Relaxed structures from a DFT study of a Ge vacancy near the interface of HfO2 on Ge(001)

They can include metastable forms and reference structures, such as a clean host or a free molecule. Learned potentials proposed many of the starting structures, and made any amorphous part.

A periodic cell (Ge87H4Hf37O86), relaxed in r2SCAN:
214
Lattice="11.3521 0 0 0 11.3521 0 -0.0988 -0.4446 27.7928" pbc="T T T"
Ge 0.361 2.421 0.507
Ge 8.181 5.503 0.54
Ge 5.882 7.923 0.499
Ge 11.143 8.738 0.488
Ge 2.665 0.035 0.632
Ge 5.143 3.205 0.637
Ge 3.313 4.975 0.595
Ge 8.822 11.26 0.704
Ge 9.861 6.995 1.699
Ge 7.111 9.757 1.725
Ge 4.239 1.352 1.935
Ge 1.495 4.074 1.936
Ge 4.224 6.85 1.934
Ge 6.963 4.057 2.038
Ge 1.344 9.866 2.011
Ge 10.116 1.367 2.098
Ge 11.335 5.582 3.175
Ge 5.703 11.203 3.209
Ge 2.823 8.371 3.289
Ge 8.525 8.389 3.261
Ge 2.822 2.661 3.448
Ge 8.526 2.72 3.378
Ge 5.674 5.566 3.46
Ge 0.048 11.238 3.542
Ge 7.112 1.229 4.721
Ge 9.962 4.201 4.725
Ge 1.404 6.938 4.697
Ge 4.286 9.81 4.695
Ge 4.256 4.105 4.816
Ge 7.132 7.015 4.774
Ge 9.908 9.773 4.789
Ge 1.466 1.298 4.919
Ge 5.722 2.679 6.166
Ge 0.008 2.773 6.205
Ge 2.834 5.545 6.166
Ge 8.563 5.602 6.184
Ge 0.026 8.363 6.155
Ge 5.707 8.424 6.169
Ge 2.915 11.198 6.224
Ge 8.5 11.207 6.189
Ge 4.345 1.275 7.63
Ge 9.923 1.314 7.571
Ge 7.131 4.147 7.571
Ge 1.464 4.151 7.638
Ge 4.264 6.99 7.555
Ge 9.984 6.99 7.636
Ge 1.453 9.77 7.59
Ge 7.117 9.806 7.644
Ge 0.007 -0.123 8.946
Ge 2.91 2.696 9.026
Ge 8.544 2.748 9.012
Ge 0.089 5.602 9.04
Ge 5.697 5.581 8.979
Ge 2.879 8.366 9.023
Ge 8.595 8.435 9.067
Ge 5.715 11.201 9.08
Ge 1.495 1.194 10.361
Ge 7.147 1.312 10.436
Ge 4.308 4.177 10.444
Ge 10.02 4.164 10.393
Ge 7.112 7.009 10.414
Ge 1.42 7.069 10.511
Ge 4.22 9.82 10.477
Ge 10.062 9.825 10.505
Ge 0.132 2.669 11.729
Ge 5.672 2.669 11.841
Ge 8.636 5.646 11.778
Ge 8.647 -0.038 11.878
Ge 2.812 5.554 11.866
Ge 5.732 8.466 11.869
Ge 2.568 10.96 11.933
Ge 0.354 8.725 12.05
Ge 4.058 1.26 13.101
Ge 7.432 3.927 13.094
Ge 1.398 4.108 13.247
Ge 4.37 6.887 13.225
Ge 10.098 7.1 13.244
Ge 7.121 9.997 13.25
Ge 10.219 1.285 13.305
Ge 6.141 5.528 14.27
Ge 5.532 0.012 14.508
Ge 9.346 3.22 14.538
Ge 10.926 5.141 14.453
Ge 8.362 8.357 14.563
Ge 2.759 2.644 14.686
O 7.048 7.081 14.721
Ge 0.512 0.207 15.154
O 4.462 10.303 15.38
H 6.309 0.944 15.487
Ge 3.791 7.519 15.512
O 1.63 1.601 15.744
O 3.812 3.434 15.806
H 0.013 5.365 15.889
O 6.066 5.157 16.042
O 9 2.864 16.294
O 2.605 8.551 16.325
O 3.182 6.05 16.372
O 8.217 8.653 16.355
O 10.794 0.047 16.597
O 5.086 8.1 16.62
O 8.563 5.841 16.829
Hf 6.768 7.013 16.871
O 11.27 8.174 17.092
O 7.977 0.34 17.219
Hf 3.995 10.008 17.327
O 4.247 0.741 17.442
Hf 7.619 4.016 17.35
O 2.003 10.707 17.526
O 5.8 3.098 17.556
Hf 4.086 4.466 17.562
Hf 1.679 7.113 17.576
O 2.229 3.389 17.947
O 0.188 5.776 17.865
Hf 6.24 1.143 17.966
Hf 2.329 1.335 17.985
Hf 9.78 1.554 18.005
Hf 9.826 6.973 18.139
Hf 8.084 9.885 18.162
Hf 0.138 10 18.191
O 6.012 10.265 18.151
O 5.579 5.901 18.343
O 7.66 7.631 18.583
O 0.428 1.269 18.731
O 8.027 2.375 18.729
O 10.354 3.498 18.812
O 2.712 5.708 18.812
O 9.679 -0.222 18.934
O 1.595 8.395 19.046
O 9.808 8.858 18.986
Hf 0.838 4.289 19.148
O 7.872 4.865 19.073
O 3.855 9.813 19.445
O 5.688 0.973 19.849
O 4.208 3.787 19.813
O 2.807 1.135 19.931
O 10.029 6.298 19.979
Hf 6.705 6.376 19.971
O 7.632 10.216 20.129
O 0.484 10.402 20.143
Hf 9.02 3.857 20.457
O 5.947 8.17 20.529
Hf 5.596 10.24 20.492
O 1.204 3.025 20.73
Hf 3.305 5.483 20.786
Hf 2.357 9.171 20.785
O 10.089 1.71 20.871
Hf 4.405 2.115 20.926
O 1.171 5.537 20.857
Hf 9.505 10.276 20.948
Hf 0.81 1.011 20.961
O 3.292 7.4 21.298
O 7.84 5.4 21.364
O 5.289 5.78 21.466
O 10.402 4.449 21.79
Hf 10.793 6.688 21.829
O 9.396 8.491 21.868
O 0.781 8.298 22.016
O 4.14 9.603 21.975
O 8.012 2.993 22.065
O 1.92 10.865 22.082
O 5.356 0.358 22.243
O 10.779 -0.28 22.393
O 8.303 0.057 22.399
Hf 5.104 7.776 22.396
O 3.135 1.787 22.461
Hf 0.886 4.02 22.531
O 2.933 4.453 22.485
O 5.256 3.156 22.553
Hf 9.444 1.682 22.792
Hf 6.72 4.513 22.775
O 6.675 9.193 22.832
O 0.306 2.017 23.059
Hf 3.575 -0.09 23.331
O 9.481 6.445 23.396
O 6.693 6.699 23.355
Hf 0.594 9.745 23.436
O 0.659 5.848 23.467
Hf 8.322 8.183 23.689
Hf 6.713 -0.255 23.765
Hf 3.663 3.255 23.95
O 2.491 9.685 24.181
O 4.544 7.493 24.323
O 9.616 3.411 24.431
O 10.33 8.938 24.438
O 1.638 3.676 24.568
O 7.242 1.525 24.684
O 7.327 4.625 24.692
O 4.946 10.531 24.679
O 9.816 0.966 24.757
O 2.841 1.386 24.848
O 4.771 4.719 24.779
O 8.043 9.942 24.893
Hf 0.824 1.666 25.045
Hf 9.276 5.391 25.075
O 0.455 -0.351 25.155
Hf 6.012 6.284 25.276
Hf 1.367 5.718 25.404
O 8.049 7.044 25.477
Hf 3.607 8.819 25.601
Hf 9.831 10.485 25.637
Hf 8.65 2.298 25.813
O 2.138 7.488 25.776
O 10.939 5.723 26.143
O 11.009 2.336 26.669
O 5.204 7.78 26.662
O 2.543 4.831 26.827
O 8.63 4.105 26.945
O 8.627 0.471 27.021
H 5.54 2.358 27.027
H 0.399 7.953 26.98
O 3.31 9.951 27.224
O 1.478 0.812 27.646
O 6.7 6.021 27.609
O 9.929 9.663 27.623

A periodic cell (Ge87H4Hf37O86, charge -2), relaxed in r2SCAN:
214
Lattice="11.3521 0 0 0 11.3521 0 -0.0988 -0.4446 27.7928" pbc="T T T"
Ge 0.352 2.435 0.499
Ge 8.168 5.507 0.531
Ge 5.873 7.926 0.491
Ge 11.128 8.743 0.492
Ge 2.652 0.049 0.614
Ge 5.124 3.219 0.635
Ge 3.299 4.987 0.605
Ge 8.812 11.267 0.702
Ge 9.841 7.001 1.699
Ge 7.098 9.763 1.723
Ge 4.222 1.361 1.929
Ge 1.48 4.082 1.942
Ge 4.213 6.865 1.933
Ge 6.948 4.068 2.034
Ge 1.331 9.884 1.999
Ge 10.107 1.379 2.093
Ge 11.317 5.592 3.18
Ge 5.687 11.212 3.21
Ge 2.806 8.391 3.286
Ge 8.509 8.398 3.266
Ge 8.512 2.731 3.375
Ge 2.806 2.665 3.453
Ge 5.659 5.577 3.461
Ge 0.036 11.247 3.539
Ge 7.1 1.239 4.721
Ge 9.943 4.209 4.73
Ge 1.385 6.958 4.693
Ge 4.267 9.825 4.699
Ge 4.239 4.118 4.818
Ge 7.113 7.026 4.782
Ge 9.897 9.784 4.79
Ge 1.449 1.304 4.927
Ge 5.705 2.69 6.167
Ge -0.009 2.78 6.215
Ge 2.811 5.566 6.164
Ge 8.546 5.614 6.192
Ge 0.01 8.376 6.166
Ge 5.683 8.438 6.175
Ge 2.897 11.208 6.239
Ge 8.489 11.216 6.194
Ge 4.329 1.291 7.64
Ge 9.917 1.312 7.59
Ge 1.446 4.172 7.636
Ge 7.117 4.151 7.578
Ge 4.234 7.008 7.567
Ge 9.967 7.001 7.647
Ge 1.437 9.778 7.616
Ge 7.1 9.819 7.647
Ge 0.002 -0.117 8.989
Ge 2.877 2.714 9.025
Ge 8.53 2.752 9.019
Ge 5.67 5.593 8.974
Ge 5.697 -0.142 9.085
Ge 0.072 5.616 9.052
Ge 2.861 8.381 9.064
Ge 8.577 8.458 9.072
Ge 1.515 1.206 10.394
Ge 7.14 1.306 10.446
Ge 4.293 4.183 10.445
Ge 10.016 4.158 10.402
Ge 7.092 7.016 10.405
Ge 10.053 9.806 10.547
Ge 4.181 9.882 10.514
Ge 1.375 7.087 10.552
Ge 0.092 2.644 11.737
Ge 5.674 2.689 11.842
Ge 8.586 5.629 11.765
Ge 8.675 0.01 11.887
Ge 2.778 5.544 11.871
Ge 5.722 8.497 11.856
Ge 2.518 10.965 12.027
Ge 0.334 8.727 12.154
Ge 4.068 1.274 13.064
Ge 7.433 3.909 13.097
Ge 4.367 6.885 13.202
Ge 10.063 7.051 13.186
Ge 7.146 10.007 13.239
Ge 1.383 4.073 13.257
Ge 10.348 1.15 13.375
Ge 6.143 5.525 14.255
Ge 10.879 5.096 14.419
Ge 5.54 0.023 14.481
Ge 9.37 3.12 14.473
Ge 8.374 8.337 14.542
Ge 2.765 2.607 14.69
O 7.028 7.089 14.728
Ge 0.696 -0.063 15.195
O 4.477 10.322 15.387
H 6.291 0.955 15.49
Ge 3.8 7.522 15.496
O 1.697 1.551 15.775
O 3.81 3.438 15.81
H -0.038 5.369 15.848
O 6.078 5.153 16.043
O 9.012 2.836 16.271
O 2.622 8.548 16.338
O 3.197 6.054 16.373
O 8.234 8.632 16.358
O 10.824 0.015 16.626
O 5.094 8.101 16.621
O 8.574 5.833 16.833
Hf 6.772 7.007 16.859
O 11.281 8.171 17.09
O 7.982 0.314 17.195
Hf 7.646 3.998 17.31
Hf 4.011 10.001 17.315
O 4.261 0.738 17.455
O 5.821 3.094 17.547
Hf 4.097 4.463 17.538
Hf 1.692 7.107 17.572
O 2.02 10.688 17.557
Hf 6.259 1.14 17.948
Hf 2.331 1.335 17.926
Hf 9.808 1.53 17.939
O 0.196 5.775 17.864
O 2.239 3.393 17.952
Hf 9.835 6.976 18.117
Hf 8.093 9.876 18.145
Hf 0.131 10.001 18.176
O 6.023 10.255 18.161
O 5.568 5.911 18.344
O 7.669 7.619 18.581
O 0.445 1.275 18.734
O 8.052 2.348 18.701
O 10.363 3.488 18.791
O 2.716 5.703 18.811
O 9.675 -0.213 18.938
O 9.813 8.859 18.981
Hf 0.843 4.284 19.135
O 7.853 4.827 19.059
O 1.603 8.371 19.056
O 3.864 9.802 19.445
O 5.705 0.972 19.841
O 4.22 3.786 19.815
O 2.814 1.142 19.916
O 10.026 6.3 19.963
Hf 6.712 6.363 19.951
O 7.641 10.203 20.126
O 0.478 10.398 20.139
Hf 9.022 3.827 20.427
O 5.956 8.162 20.524
Hf 5.608 10.235 20.476
O 1.216 3.03 20.73
Hf 3.308 5.477 20.775
Hf 2.363 9.165 20.771
Hf 0.828 1.011 20.929
O 10.108 1.718 20.877
Hf 4.402 2.105 20.899
O 1.172 5.538 20.853
Hf 9.516 10.277 20.932
O 7.85 5.386 21.346
O 3.298 7.394 21.296
O 5.295 5.774 21.461
O 10.402 4.441 21.77
Hf 10.791 6.68 21.809
O 9.402 8.489 21.861
O 0.782 8.292 22.014
O 4.148 9.598 21.971
O 8.014 2.98 22.052
O 1.925 10.863 22.068
O 5.365 0.353 22.235
O 10.781 -0.28 22.39
O 8.307 0.06 22.395
Hf 5.112 7.77 22.381
O 3.145 1.781 22.453
O 5.258 3.156 22.547
Hf 0.884 4.018 22.525
O 2.932 4.454 22.482
Hf 9.458 1.683 22.785
Hf 6.728 4.508 22.754
O 6.683 9.19 22.828
O 0.313 2.018 23.071
Hf 3.581 -0.094 23.313
O 6.697 6.695 23.344
O 9.48 6.439 23.384
Hf 0.593 9.745 23.423
O 0.653 5.842 23.461
Hf 8.328 8.181 23.678
Hf 6.718 -0.255 23.754
Hf 3.668 3.254 23.937
O 2.49 9.69 24.172
O 4.547 7.493 24.311
O 9.603 3.41 24.419
O 10.331 8.938 24.433
O 1.644 3.678 24.568
O 7.228 1.521 24.691
O 7.318 4.624 24.678
O 4.948 10.527 24.669
O 9.808 0.963 24.753
O 2.85 1.386 24.842
O 4.757 4.72 24.791
O 8.043 9.939 24.887
Hf 0.837 1.664 25.05
Hf 9.27 5.387 25.065
O 0.453 -0.351 25.15
Hf 6.007 6.282 25.266
Hf 1.365 5.716 25.397
O 8.049 7.042 25.467
Hf 3.607 8.821 25.589
Hf 9.829 10.484 25.631
Hf 8.644 2.295 25.808
O 2.14 7.488 25.758
O 10.932 5.722 26.129
O 5.201 7.788 26.65
O 10.999 2.346 26.657
O 2.518 4.842 26.838
O 8.619 4.105 26.934
O 8.622 0.474 27.014
H 5.516 2.38 27.021
H 0.369 7.946 26.979
O 3.299 9.965 27.202
O 1.478 0.838 27.618
O 6.686 6.021 27.59
O 9.917 9.668 27.615

A periodic cell (Ge87H4Hf37O86, charge -2), relaxed in r2SCAN:
214
Lattice="11.3521 0 0 0 11.3521 0 -0.0988 -0.4446 27.7928" pbc="T T T"
Ge 11.043 8.777 0.444
Ge 0.315 2.47 0.461
Ge 8.141 5.513 0.504
Ge 5.848 7.935 0.494
Ge 2.628 0.075 0.579
Ge 5.053 3.225 0.637
Ge 3.257 4.998 0.66
Ge 8.747 11.312 0.651
Ge 9.773 7.028 1.683
Ge 7.038 9.793 1.706
Ge 4.155 1.378 1.945
Ge 4.167 6.886 1.931
Ge 1.256 9.911 1.942
Ge 1.412 4.093 1.954
Ge 6.885 4.089 2.007
Ge 10.049 1.398 2.053
Ge 11.229 5.603 3.171
Ge 2.723 8.408 3.242
Ge 5.608 11.212 3.21
Ge 8.438 2.742 3.34
Ge 8.425 8.412 3.255
Ge 2.714 2.662 3.464
Ge 5.588 5.582 3.455
Ge 11.305 11.252 3.505
Ge 7.021 1.254 4.703
Ge 9.842 4.217 4.713
Ge 1.297 6.976 4.671
Ge 4.162 9.822 4.678
Ge 4.149 4.129 4.814
Ge 7.014 7.042 4.775
Ge 9.806 9.799 4.774
Ge 1.341 1.301 4.922
Ge 5.601 2.684 6.157
Ge 11.226 2.779 6.203
Ge 2.694 5.563 6.154
Ge 8.432 5.614 6.172
Ge 5.562 8.438 6.167
Ge 11.249 8.375 6.151
Ge 2.785 11.196 6.219
Ge 8.39 11.225 6.185
Ge 4.197 1.287 7.617
Ge 9.808 1.314 7.6
Ge 1.305 4.174 7.633
Ge 7.006 4.15 7.568
Ge 4.102 7.002 7.566
Ge 9.829 7.004 7.627
Ge 1.311 9.781 7.601
Ge 6.968 9.839 7.623
Ge 11.243 -0.122 9.003
Ge 2.728 2.69 9.001
Ge 8.408 2.753 9.026
Ge 5.53 5.564 8.96
Ge 11.253 5.608 9.044
Ge 8.432 8.467 9.039
Ge 5.562 -0.132 9.068
Ge 2.7 8.373 9.055
Ge 1.38 1.204 10.437
Ge 6.996 1.32 10.44
Ge 4.135 4.133 10.414
Ge 9.872 4.153 10.448
Ge 6.925 7.028 10.358
Ge 1.215 7.048 10.543
Ge 9.908 9.808 10.538
Ge 4.042 9.868 10.47
Ge 8.373 5.642 11.735
Ge -0.035 2.638 11.813
Ge 5.522 2.684 11.844
Ge 2.631 5.507 11.804
Ge 5.483 8.423 11.816
Ge 8.516 -0.007 11.854
Ge 2.433 10.948 12.029
Ge 0.106 8.629 12.165
Ge 3.986 1.223 13.126
Ge 7.11 4.07 13.113
Ge 6.941 9.963 13.095
Ge 3.984 6.937 13.215
Ge 9.787 7.025 13.227
Ge 1.255 4.13 13.309
Ge 10.016 1.261 13.409
Ge 5.718 5.61 14.333
Ge 9.03 3.249 14.429
Ge 10.676 5.102 14.435
O 2.936 7.729 14.393
Ge 5.489 -0.066 14.525
Ge 8.02 8.314 14.491
Ge 1.647 9.013 14.554
Ge 2.643 2.576 14.687
O 6.572 7.199 14.777
Ge 0.368 0.097 15.095
H 6.375 0.805 15.489
O 4.587 10.138 15.492
O 1.491 1.52 15.693
H 11.071 5.387 15.879
O 3.635 2.833 16.136
O 5.822 5.193 16.101
O 8.63 3.023 16.171
O 7.77 8.803 16.223
O 3.147 5.549 16.335
O 1.224 8.451 16.303
O 8.34 5.986 16.643
O 10.89 -0.109 16.702
Hf 6.429 7.167 16.895
O 4.535 7.914 17.237
Hf 7.521 4.184 17.328
Hf 2.239 6.973 17.338
O 2.302 10.695 17.395
O 8.303 0.37 17.48
O 4.49 0.723 17.522
Hf 4.276 9.954 17.464
Hf 2.572 1.383 17.645
O 5.857 3.038 17.566
Hf 4.11 4.34 17.56
O 0.405 5.979 17.83
O 10.158 8.538 17.805
Hf 6.449 1.135 18.007
Hf 8.341 9.744 18.05
Hf 0.513 9.859 18.037
O 6.247 10.259 18.045
O 2.256 3.364 18.113
Hf 9.779 6.609 18.108
Hf 9.949 1.356 18.409
O 5.863 5.703 18.425
O 7.731 7.686 18.537
O 0.66 1.162 18.669
O 8.096 2.533 18.814
O 10.535 3.475 18.826
O 8.396 5.11 18.924
O 2.915 5.667 18.881
O 1.925 8.327 18.866
O 10.007 10.688 19.067
Hf 0.93 4.381 19.167
O 4.097 9.921 19.584
O 3.024 1.17 19.788
O 5.925 0.923 19.904
O 4.369 3.738 19.891
Hf 6.906 6.415 19.953
O 7.776 10.106 20.037
O 0.984 10.325 19.955
O 10.195 6.527 20.067
Hf 9.019 3.727 20.352
O 6.053 8.131 20.523
O 9.958 1.487 20.564
Hf 5.819 10.231 20.637
Hf 1.219 0.937 20.697
O 1.298 2.992 20.724
Hf 2.549 9.131 20.695
Hf 3.47 5.412 20.82
Hf 4.551 2.052 20.905
O 1.203 5.517 20.925
Hf 9.434 10.525 21.095
O 7.945 5.287 21.267
O 3.416 7.334 21.305
O 5.435 5.747 21.462
O 10.42 3.911 21.813
Hf 10.993 6.829 21.862
O 9.541 8.669 21.898
O 8.015 2.926 22.032
O 2.089 10.846 22.027
O 0.932 8.363 22.053
O 4.241 9.55 22.061
O 10.966 -0.101 22.285
O 5.449 0.358 22.273
O 8.324 0.223 22.408
O 3.211 1.768 22.417
Hf 5.196 7.749 22.38
Hf 0.987 3.955 22.541
O 3.025 4.446 22.519
O 5.346 3.154 22.57
Hf 9.694 1.892 22.746
Hf 6.818 4.488 22.728
O 6.786 9.28 22.706
Hf 3.666 -0.089 23.321
O 0.393 2.083 23.306
O 9.549 6.48 23.306
O 6.811 6.736 23.32
Hf 0.657 9.891 23.387
O 0.645 5.765 23.458
Hf 8.394 8.225 23.634
Hf 6.784 -0.174 23.832
Hf 3.818 3.267 23.966
O 4.637 7.514 24.306
O 2.481 9.838 24.271
O 9.537 3.418 24.37
O 10.391 9.058 24.398
O 9.466 0.961 24.606
O 1.817 3.715 24.62
O 7.359 4.639 24.67
O 5.028 10.474 24.668
O 6.881 1.606 24.849
O 4.814 4.76 24.847
O 3.083 1.428 24.881
O 8.034 9.911 24.889
Hf 9.339 5.414 25.011
O 0.381 -0.157 25.085
Hf 1.099 1.743 25.203
Hf 6.082 6.317 25.272
Hf 1.426 5.724 25.406
O 8.14 7.051 25.44
Hf 3.666 8.853 25.575
Hf 9.811 10.592 25.587
Hf 8.458 2.351 25.727
O 2.203 7.501 25.677
O 10.97 5.73 26.1
O 11.035 2.392 26.599
O 5.225 7.822 26.642
O 8.619 4.122 26.912
O 2.472 4.896 26.905
H 0.258 7.957 26.924
O 8.584 0.548 26.972
H 5.402 2.38 27.014
O 3.304 9.974 27.197
O 1.513 0.92 27.535
O 6.675 6.047 27.55
O 9.861 9.728 27.561

A periodic cell (Ge87H4Hf37O86, charge -2), relaxed in r2SCAN:
214
Lattice="11.3521 0 0 0 11.3521 0 -0.0988 -0.4446 27.7928" pbc="T T T"
Ge 11.06 8.839 0.407
Ge 0.406 2.484 0.478
Ge 8.179 5.533 0.518
Ge 5.876 7.965 0.489
Ge 8.737 0.032 0.647
Ge 2.701 0.061 0.593
Ge 5.134 3.249 0.664
Ge 3.329 5.026 0.673
Ge 9.833 7.054 1.658
Ge 7.084 9.816 1.707
Ge 4.223 1.388 1.943
Ge 1.306 9.917 1.936
Ge 10.101 1.428 2.039
Ge 1.488 4.109 1.964
Ge 6.954 4.116 2.042
Ge 4.225 6.915 1.955
Ge 11.295 5.628 3.157
Ge 8.489 8.431 3.238
Ge 5.669 11.228 3.215
Ge 2.769 8.426 3.261
Ge 8.51 2.759 3.358
Ge 2.794 2.681 3.463
Ge 5.651 5.61 3.472
Ge 0.009 11.272 3.487
Ge 7.087 1.263 4.703
Ge 9.918 4.242 4.716
Ge 1.357 6.985 4.676
Ge 4.224 9.85 4.69
Ge 4.219 4.144 4.815
Ge 7.092 7.067 4.774
Ge 9.877 9.809 4.757
Ge 1.41 1.316 4.905
Ge 5.676 2.703 6.15
Ge 11.315 8.389 6.146
Ge 11.305 2.795 6.195
Ge 2.768 5.578 6.151
Ge 8.503 5.633 6.176
Ge 5.636 8.456 6.166
Ge 2.848 11.224 6.231
Ge 8.467 11.231 6.17
Ge 4.278 1.322 7.62
Ge 9.877 1.328 7.577
Ge 1.388 4.186 7.626
Ge 7.075 4.161 7.561
Ge 4.183 7.014 7.554
Ge 9.91 7.012 7.629
Ge 1.378 9.79 7.595
Ge 7.063 9.845 7.618
Ge 5.664 -0.105 9.046
Ge 11.293 -0.116 8.987
Ge 2.819 2.734 9.022
Ge 8.489 2.765 9.011
Ge -0.018 5.605 9.042
Ge 5.608 5.576 8.958
Ge 2.777 8.374 9.034
Ge 8.502 8.455 9.053
Ge 1.442 1.221 10.389
Ge 7.088 1.347 10.438
Ge 9.937 4.154 10.441
Ge 7.028 6.987 10.374
Ge 4.153 9.878 10.404
Ge 4.22 4.195 10.458
Ge 1.278 7.066 10.519
Ge 9.981 9.796 10.534
Ge 0.051 2.652 11.796
Ge 8.484 5.626 11.804
Ge 5.56 8.411 11.766
Ge 8.564 -0.032 11.874
Ge 5.629 2.721 11.858
Ge 2.707 5.597 11.867
Ge 2.516 10.946 11.934
Ge 0.237 8.688 12.143
Ge 4.024 1.258 13.021
Ge 7.001 9.907 13.108
Ge 7.21 4.061 13.189
Ge 9.945 7.042 13.236
Ge 1.321 4.123 13.306
Ge 3.991 7.157 13.257
Ge 10.123 1.245 13.378
Ge 5.741 5.714 14.295
Ge 5.414 -0.131 14.41
Ge 10.798 5.119 14.49
Ge 8.195 8.328 14.512
Ge 2.661 2.508 14.644
Ge 9.176 3.235 14.645
Ge 2.738 9.174 14.635
O 6.742 7.208 14.708
Ge 0.548 -0.161 14.952
O 4.258 10.103 15.264
H 6.21 0.571 15.538
O 1.563 1.309 15.579
H 11.244 5.378 15.916
O 5.755 5.235 16.016
O 3.59 2.897 16.067
O 7.995 8.783 16.247
O 2.956 5.651 16.336
O 2.547 8.5 16.257
O 8.83 2.978 16.39
O 10.952 10.764 16.359
O 8.43 5.907 16.671
Hf 6.56 7.109 16.84
O -0.04 7.905 17.038
O 4.934 8.046 17.225
O 4.308 0.56 17.361
Hf 1.807 6.916 17.416
O 8.063 0.49 17.451
O 5.813 3.025 17.465
Hf 7.521 4.167 17.459
Hf 3.991 4.431 17.477
Hf 4.007 9.802 17.524
O 2.073 10.652 17.587
Hf 2.417 1.319 17.69
Hf 6.195 1.103 17.932
O 0.242 5.654 17.938
O 2.212 3.337 18.076
Hf 0.228 9.703 18.058
Hf 8.156 9.819 18.122
Hf 9.809 6.736 18.197
O 6.096 10.27 18.18
Hf 9.724 1.57 18.445
O 5.836 5.603 18.365
O 7.609 7.693 18.517
O 0.493 1.232 18.576
O 9.842 10.917 18.805
O 2.809 5.683 18.871
O 1.813 8.312 18.928
O 9.84 8.636 18.884
O 8.038 2.695 18.982
O 10.458 3.48 18.971
O 8.32 5.235 18.969
Hf 0.913 4.265 19.263
O 3.941 9.872 19.561
O 5.751 0.971 19.84
O 2.874 1.128 19.763
O 4.247 3.755 19.862
Hf 6.779 6.427 19.919
O 0.535 10.227 20.082
O 7.747 10.185 20.11
O 10.21 6.162 20.178
Hf 9.063 4.005 20.462
O 5.964 8.158 20.499
Hf 5.736 10.237 20.543
Hf 0.988 0.874 20.643
O 10.076 1.375 20.593
Hf 2.412 9.1 20.745
O 1.254 2.89 20.82
Hf 3.402 5.432 20.826
Hf 4.421 2.079 20.874
Hf 9.595 10.39 20.915
O 1.243 5.45 20.99
O 7.843 5.421 21.329
O 3.346 7.359 21.321
O 5.364 5.78 21.466
O 10.452 3.932 21.915
Hf 10.98 6.754 21.924
O 9.547 8.582 21.9
O 4.18 9.551 22.029
O 2.015 10.847 21.98
O 8.061 3.003 22.051
O 0.904 8.325 22.135
O 5.436 0.32 22.201
O 8.369 0.139 22.342
O 10.891 -0.132 22.366
Hf 5.169 7.761 22.388
O 3.222 1.753 22.474
O 5.343 3.144 22.492
O 3.044 4.403 22.526
Hf 1.016 3.902 22.614
Hf 9.675 1.824 22.72
O 6.757 9.213 22.717
Hf 6.774 4.491 22.758
Hf 3.655 -0.121 23.28
O 0.361 2.053 23.378
O 9.543 6.44 23.351
O 6.775 6.696 23.368
Hf 0.602 9.885 23.44
O 0.655 5.736 23.51
Hf 8.39 8.208 23.632
Hf 6.821 -0.183 23.707
Hf 3.86 3.21 23.963
O 4.607 7.495 24.317
O 2.441 9.88 24.294
O 9.561 3.409 24.421
O 10.339 9.06 24.435
O 9.292 0.979 24.602
O 5.009 10.431 24.607
O 6.724 1.626 24.724
O 1.871 3.699 24.656
O 7.386 4.539 24.72
O 4.883 4.733 24.781
O 3.114 1.404 24.915
O 7.979 9.89 24.878
O 0.296 -0.138 25.129
Hf 9.375 5.384 25.058
Hf 1.138 1.727 25.228
Hf 6.084 6.31 25.284
Hf 1.459 5.736 25.431
O 8.131 7.003 25.461
Hf 3.689 8.886 25.546
Hf 8.26 2.446 25.617
Hf 9.719 10.634 25.581
O 2.195 7.532 25.674
O 11.008 5.741 26.148
O 11.188 2.473 26.64
O 5.238 7.818 26.64
O 8.63 4.118 26.943
O 2.589 4.955 26.913
H 0.266 8.045 26.875
O 8.501 0.599 26.972
H 5.508 2.418 27.041
O 3.387 9.958 27.224
O 1.569 0.888 27.573
O 6.69 6.053 27.595
O 9.846 9.782 27.571
